## wurtzite GaN (P63mc), Ca on Ga's site next to Sc on Ga's site, charge 0, spin 1/2, about C1 symmetry, nucleus: N with 4 Ga at 1.92 to 1.96 Å, 2.88 Å from the atom with the most spin
DFT-HSE06 results
¹⁴N HFC principal value A_ii (lowest in magnitude): 0.61 MHz
intermediate-magnitude principal value of the ¹⁴N hyperfine tensor: 0.62 MHz
largest-magnitude principal value of the ¹⁴N hyperfine tensor: 10.8 MHz
core polarisation term of the ¹⁴N isotropic HFCC: -3.33 MHz

## h-BN (P63/mmc), Be–vacancy complex (Be_B–Vac_N), at the measured lattice, charge -1, spin 1/2, about C2v symmetry, nucleus: N with 3 B at 1.43 to 1.47 Å, 1.47 Å from the atom with the most spin, mean of 2 alike
DFT-HSE06 results
¹⁴N HFC principal value A_ii (lowest in magnitude): -2.67 MHz
intermediate-magnitude principal value of the ¹⁴N hyperfine tensor: -3.09 MHz
largest-magnitude principal value of the ¹⁴N hyperfine tensor: -3.45 MHz
core polarisation term of the ¹⁴N isotropic HFCC: 0.31 MHz